First-principles data

Formula & Space group & Case & Theory & Remark & Result \\
\hline
h-BN & - & Al atom occupying a B lattice site next to a B-on-N antisite defect & PBE0 & B_N(+1) may not be converged & binding energy for Al_B× + B_N• → (Al_B–B_N)• (positive means attraction) 1.74 eV \\
BaSeO3(1 0 -1) slab & P21/m & terminated by Se over 2 O, from the bulk band edges & HSE06 & - & electron affinity χ 1.34 eV \\